Computed values

## Sc$_{2}$C (space group #164), (01-13) slab
DFT-r2SCAN results
surface formation energy: 1.20 J/m²

## BeWO$_{4}$ (space group #13)
DFT-r2SCAN results
atomic volume: 10.5 Å³ per atom

## MgIn$_{2}$Se$_{2}$S$_{2}$ (space group #166)
DFT-r2SCAN results
optical dielectric constant calculated with r2SCAN: 5.78

## Zr$_{2}$VMn$_{3}$ (space group #194)
DFT-r2SCAN results
B$_{0}$: 78 GPa